{"compound": "LiGaS₂", "space_group": "#38", "observed": "LiGaS2 (Pna21): density = 2.94 g/cm³ (calculated X-ray density)", "method": "DFT-PBEsol", "mass per unit volume [g/cm³]": 2.926, "average distance from each atom to its closest neighbor [Å]": 2.267, "unit-cell edge length a [Å]": 7.745, "unit-cell parameter b [Å]": 7.663, "lattice parameter c [Å]": 10.77}
{"compound": "ZnIn₂", "space_group": "#225", "method": "DFT (r2SCAN)", "mass per unit volume [g/cm³]": 7.002, "average distance from each atom to its closest neighbor [Å]": 2.832, "unit-cell edge length a [Å]": 6.541, "mean Zn-site bond distance (CN = 8) [Å]": 2.832}
{"compound": "Sr₂Au₂Bi", "space_group": "#71", "method": "DFT (r2SCAN)", "mass per unit volume [g/cm³]": 9.027, "average distance from each atom to its closest neighbor [Å]": 3.032, "unit-cell edge length a [Å]": 4.785, "unit-cell parameter b [Å]": 6.848, "lattice parameter c [Å]": 8.738, "d_min(Au–any atom) [Å]": 2.759}
{"compound": "ordered In₀.₈Al₀.₂As", "space_group": "#8", "method": "hybrid DFT (HSE06)", "mass per unit volume [g/cm³]": 5.262, "average distance from each atom to its closest neighbor [Å]": 2.567, "unit-cell edge length a [Å]": 14.09, "unit-cell parameter b [Å]": 4.252, "lattice parameter c [Å]": 10.41, "angle between the a and c axes of the conventional cell [°]": 119.5}
{"compound": "Mn3Co2PtRu2", "space_group": "Fmm2", "method": "DFT-PBEsol", "remark": "not the ground state", "mass per unit volume [g/cm³]": 11.79, "average distance from each atom to its closest neighbor [Å]": 2.499, "unit-cell edge length a [Å]": 7.220, "unit-cell parameter b [Å]": 7.400, "lattice parameter c [Å]": 7.167, "mean Ru-site bond distance (CN = 12) [Å]": 2.568}
{"compound": "Sc₂PtAgAl₄", "space_group": "#38", "method": "DFT (r2SCAN)", "mass per unit volume [g/cm³]": 5.921, "average distance from each atom to its closest neighbor [Å]": 2.613, "unit-cell edge length a [Å]": 6.695, "unit-cell parameter b [Å]": 4.247, "lattice parameter c [Å]": 9.878, "mean Pt-site bond distance (CN = 9) [Å]": 2.699}
{"compound": "Nb₂RuTi₃", "space_group": "#194", "method": "DFT-PBEsol", "mass per unit volume [g/cm³]": 7.322, "average distance from each atom to its closest neighbor [Å]": 2.634, "unit-cell edge length a [Å]": 5.374, "lattice parameter c [Å]": 7.807, "mean Ti-site bond distance (CN = 12) [Å]": 2.813}
{"compound": "Sc₃InGa₂Al₄P₁₀", "space_group": "#5", "method": "hybrid DFT (HSE06)", "mass per unit volume [g/cm³]": 2.977, "average distance from each atom to its closest neighbor [Å]": 2.426, "unit-cell edge length a [Å]": 5.580, "unit-cell parameter b [Å]": 28.90, "lattice parameter c [Å]": 5.581, "angle between the a and c axes of the conventional cell [°]": 90.08}